crystal	symmetry	functional	result
BaSrGa4Te8	C2	r2SCAN+D3(BJ)	conduction-band effective mass 0.20 m_e
Y2Sc2AlN5	C2/m	r2SCAN	formation enthalpy -1.78 eV/atom